DFT results

Compound  Space group  Functional  K_0 [GPa]
Sn3GeO4  R3  r2SCAN+rVV10  38
LiGaGe2Si5As2  P31m  r2SCAN+rVV10  67
hexagonal RuRhAl5Si  P-6m2, No. 187  r2SCAN  156
Zr2B2C  P63/mmc  r2SCAN  233